DFT results

| formula | symmetry | theory | self-trapping energy EST of a hole [eV] | self-trapped hole (STH) level above Ev [eV] |
|---|---|---|---|---|
| Ca12Te4O25 | P1 | r2SCAN meta-GGA | 1.20 | 2.49 |
| tetragonal Cs2Ge2Se5 | #121 | r2SCAN+rVV10 | 0.04 | 0.48 |